First-principles data

[GGA-PBEsol] hydroxylated (101) face of α-cristobalite SiO2 with 4.9 OH nm⁻² present as single silanols, band of the Sn-O stretch of OH bonded to Sn (the higher in wavenumber of 2 such; one mode per cell) at the reacting site before the step Sn-O-H* + HfCl4 → Sn-O-HfCl3* + HCl (earlier: SnCl4 binds at O-H and loses Cl as HCl, then H2O replaces the grafted group's Cl with OH, releasing HCl (three times)), 1.6 nm² cell (remark: not checked against measurements): infrared intensity (per cell, field normal to the surface) = 42 km/mol